With SG4, we obtain for Ti3MoNi2 [P4/mmm] a density of electronic states g(E) within roughly 0.2 eV on either side of the Fermi level of 1.174 states/eV per atom. With r2SCAN meta-GGA, we obtain for the (010) Ru1 Ta1 surface [Cmmm, No. 65] (film thickness 10.1 Å) a density of electronic states g(E) within roughly 0.2 eV on either side of the Fermi level of 0.759 states/eV per atom. Calculations on the (010) surface of TaNbW6 [Imm2] (11.2 Å film) with DFT (PBEsol) yield a density of electronic states g(E) within roughly 0.2 eV on either side of the Fermi level of 0.609 states/eV per atom. With r2SCAN+D3(BJ)+SOC, we obtain for the (010) Ge1 In1 Te3 surface [P2₁/m, No. 11] (film thickness 4.2 Å) a density of electronic states g(E) within roughly 0.2 eV on either side of the Fermi level of 0.263 states/eV per atom. Calculations on the (11-20) surface of NiPt [P3m1] (5.3 Å film) with DFT (PBEsol) yield a density of electronic states g(E) within roughly 0.2 eV on either side of the Fermi level of 1.915 states/eV per atom, a spin polarization ratio near the Fermi energy of -59.11 % and a maximum site-projected spin moment of 0.929 μB. With DFT-LDA, we obtain for the (112̄0) Au1 C2 Ti4 Zn1 surface [P6̄m2, No. 187] (film thickness 7.6 Å) a density of electronic states g(E) within roughly 0.2 eV on either side of the Fermi level of 0.683 states/eV per atom. With HSEsol, we obtain for Bi1 C1 Y3 [P6₃/mmc, No. 194] a density of electronic states g(E) within roughly 0.2 eV on either side of the Fermi level of 0.853 states/eV per atom. With r2SCAN meta-GGA, we obtain for the (112̄0) Co1 Ni3 Pt2 surface [P3m1, No. 156] (film thickness 6.6 Å) a density of electronic states g(E) within roughly 0.2 eV on either side of the Fermi level of 0.809 states/eV per atom, a spin polarization ratio near the Fermi energy of -60.85 % and a maximum site-projected spin moment of 2.156 μB. Calculations on the (110) Co1 Hf1 Rh1 Sc1 surface [F4̄3m, No. 216] (film thickness 8.9 Å) with HISS yield a density of electronic states g(E) within roughly 0.2 eV on either side of the Fermi level of 0.394 states/eV per atom, a spin polarization ratio near the Fermi energy of 3.12 % and a maximum site-projected spin moment of 1.768 μB. Calculations on the (010) Ga1 Pd2 Sr2 surface [C2/c, No. 15] (film thickness 11.9 Å) with WC yield a density of electronic states g(E) within roughly 0.2 eV on either side of the Fermi level of 0.504 states/eV per atom. Calculations on the (100) Ag3 Au4 In2 surface [C2/m, No. 12] (film thickness 8.8 Å) with DFT (PBEsol) (remark: doubtful) yield a density of electronic states g(E) within roughly 0.2 eV on either side of the Fermi level of 0.311 states/eV per atom. With DFT (PBEsol), we obtain for the (0001) Ga1 Rh2 Sc4 surface [R3̄m, No. 166] (film thickness 14.5 Å) a density of electronic states g(E) within roughly 0.2 eV on either side of the Fermi level of 0.649 states/eV per atom. With HSE06 hybrid DFT, we obtain for the (110) Sn1 Te3 surface [P4/mmm, No. 123] (film thickness 9.4 Å) a density of electronic states g(E) within roughly 0.2 eV on either side of the Fermi level of 0.319 states/eV per atom. With HSE06 hybrid DFT, we obtain for the (110) Ga1 Ru2 V2 surface [Cmcm, No. 63] (film thickness 11.9 Å) a density of electronic states g(E) within roughly 0.2 eV on either side of the Fermi level of 0.325 states/eV per atom. Calculations on Cu1 Ni1 Sr2 [R3m, No. 160] with HISS yield a density of electronic states g(E) within roughly 0.2 eV on either side of the Fermi level of 0.591 states/eV per atom and an average band velocity magnitude at E_F of 5.722 10⁵ m/s. With HSE06 hybrid DFT, we obtain for the (110) surface of VPt8 [I4/mmm] (11.7 Å film) a density of electronic states g(E) within roughly 0.2 eV on either side of the Fermi level of 0.778 states/eV per atom. Calculations on the (100) Mn1 Rh3 Sc2 surface [Cmmm, No. 65] (film thickness 6.5 Å) with r2SCAN meta-GGA yield a density of electronic states g(E) within roughly 0.2 eV on either side of the Fermi level of 0.501 states/eV per atom, a spin polarization ratio near the Fermi energy of -10.54 % and a maximum site-projected spin moment of 4.374 μB. With DFT (PBEsol), we obtain for the (112̄0) Au1 Hf1 Zn4 surface [P6/mmm, No. 191] (film thickness 8.6 Å) a density of electronic states g(E) within roughly 0.2 eV on either side of the Fermi level of 0.475 states/eV per atom. With r2SCAN meta-GGA, we obtain for the (101̄0) Ga2 Hf6 Pd1 surface [P6̄2m, No. 189] (film thickness 13.5 Å) a density of electronic states g(E) within roughly 0.2 eV on either side of the Fermi level of 0.959 states/eV per atom. With HSE12s, we obtain for the (010) Au1 Pd5 surface [C2/m, No. 12] (film thickness 16.6 Å) (remark: doubtful) a density of electronic states g(E) within roughly 0.2 eV on either side of the Fermi level of 1.251 states/eV per atom. Calculations on the (0001) Ba3 Cr1 N3 surface [P6₃/m, No. 176] (film thickness 8.1 Å) with r2SCAN+rVV10 yield a density of electronic states g(E) within roughly 0.2 eV on either side of the Fermi level of 0.310 states/eV per atom. Calculations on the (110) surface of AgSnBi [I4mm] (11.9 Å film) with BLYP yield a density of electronic states g(E) within roughly 0.2 eV on either side of the Fermi level of 0.397 states/eV per atom. With r2SCAN meta-GGA, we obtain for the (100) Fe2 Ni1 W1 surface [I4̄m2, No. 119] (film thickness 5.4 Å) a density of electronic states g(E) within roughly 0.2 eV on either side of the Fermi level of 0.818 states/eV per atom, a spin polarization ratio near the Fermi energy of -46.90 % and a maximum site-projected spin moment of 3.082 μB. Calculations on Ag1 Sc2 Zr2 [I4/mmm, No. 139] with v2-sregTM yield a density of electronic states g(E) within roughly 0.2 eV on either side of the Fermi level of 1.264 states/eV per atom.